According to HSE06 with r2SCAN's spin-orbit shift, monolayer MgAl2S4 stacked on monolayer PdSe2 has a calculated lower sheet's gap of 2.25 eV and a calculated upper sheet's gap of 3.02 eV.
According to r2SCAN+rVV10, Sn(101)/monolayer SnS has a unrelaxed work of separation of 0.475 J/m², a spacing of 3.07 Å, a work function of the contact of 4.20 eV and a change of vacuum level on adding the sheet of -0.173 eV.
At the r2SCAN+rVV10 with HSE06 band edges level, MgAl2O4(111) on Nb2O5(100) shows a valence offset (film less substrate) of -0.106 eV and a conduction offset (film less substrate) of 3.06 eV.
At the r2SCAN+rVV10 level, Cu6Sn5(110)/hexagonal BN(0001) (remark: this method failed a lab check: work of separation) shows a work of separation of 0.393 J/m².